Computed values

Li7Pt2As3 (space group Imm2); r²SCAN; K_0 59 GPa
Ta₃ReRu₂ (space group P3̄m1, no. 164); GGA-PBE; K_0 261 GPa
Gd3Al2C2N2 (space group R-3m); r²SCAN; K_0 157 GPa
lithium iodate (space group P6₃, no. 173); r²SCAN; K_0 36 GPa; vs experimental value: bulk modulus 33.5 GPa